Calculated properties

PBE predicts that the (100) surface of IrNiGeSi (Pmn21) (3.5 Å thick film) has a mean density of states in a window of roughly ±0.2 eV centred on EF of 0.556 states/eV per atom. PBEsol gives the (100) surface of SbSe3 (P4/mmm) (5.8 Å thick film) (remark: doubtful) a mean density of states in a window of roughly ±0.2 eV centred on EF of 0.508 states/eV per atom. PBE predicts that the (010) surface of Ta2NbC3 (Immm) (6.7 Å thick film) has a mean density of states in a window of roughly ±0.2 eV centred on EF of 0.370 states/eV per atom. LDA predicts that the (110) surface of FeCoNi2 (Pmmm) (6.0 Å thick film) has a mean density of states in a window of roughly ±0.2 eV centred on EF of 1.002 states/eV per atom, a degree of spin polarisation around EF of -68.91 % and a largest local magnetic moment (spin contribution) of 2.727 Bohr magnetons. PBEsol gives RhCoPt2 (C2/m) a mean density of states in a window of roughly ±0.2 eV centred on EF of 1.420 states/eV per atom, an average electron speed at the Fermi level of 2.992 10⁵ m/s, a degree of spin polarisation around EF of -13.69 % and a largest local magnetic moment (spin contribution) of 1.978 Bohr magnetons. PBE predicts that the (100) surface of WTiO4 (Imm2) (6.0 Å film) has a mean density of states in a window of roughly ±0.2 eV centred on EF of 0.378 states/eV per atom, a degree of spin polarisation around EF of 9.39 % and a largest local magnetic moment (spin contribution) of 0.736 Bohr magnetons. rev-vdW-DF2 gives the (100) surface of Hf5ZrN6 (C2/m) (6.8 Å thick film) a mean density of states in a window of roughly ±0.2 eV centred on EF of 0.347 states/eV per atom. PW91 predicts that the (10-10) surface of RuNi (R-3m) (5.3 Å thick film) has a mean density of states in a window of roughly ±0.2 eV centred on EF of 1.995 states/eV per atom. r²SCAN predicts that the (11-20) surface of TaSi2C2Sn (P3m1) (9.3 Å thick film) has a mean density of states in a window of roughly ±0.2 eV centred on EF of 0.244 states/eV per atom. PBE gives the (100) surface of GeSi3 (C2) (13.5 Å film, hydrogen-capped) (remark: doubtful) a mean density of states in a window of roughly ±0.2 eV centred on EF of 0.032 states/eV per atom. PBEsol gives the (111) surface of TiAg3 (Pm-3m) (4.7 Å thick film) a mean density of states in a window of roughly ±0.2 eV centred on EF of 1.223 states/eV per atom, a degree of spin polarisation around EF of 50.28 % and a largest local magnetic moment (spin contribution) of 0.963 Bohr magnetons. r²SCAN predicts that the (110) surface of AgNiAl (I4mm) (10.6 Å thick film) has a mean density of states in a window of roughly ±0.2 eV centred on EF of 0.507 states/eV per atom.